Simulation summary

At the DFT (PBEsol) level, PbGe [F-43m] shows a volume of 31.4 Å³/atom.
According to DFT (PBEsol), SnSi5 [I-4m2] (remark: doubtful: differences from other cells or methods may come from unequal k-meshes, smearings or other settings) has a lowest optical phonon at the zone centre (negative if imaginary) of 81.15 cm⁻¹.